Simulation summary

According to r²SCAN+rVV10, a surface O atom (bonded to 3 In, and to Zr of the adsorbate; 0.2 Å below the adsorbate-free surface's top heavy atom; one of 3 alike) beside reacted ZrCl4 (split into Cl3Zr (on In and O) and Cl (on In)) on bare bixbyite In2O3(111) (coverage 0.56 per nm²) (remark: other products may be lower) has a length of the shortest oxygen–indium bond of 2.23 Å, a longest O–In bond length of 2.48 Å and a distance from surface O to the bonded Zr atom of the adsorbate of 2.04 Å.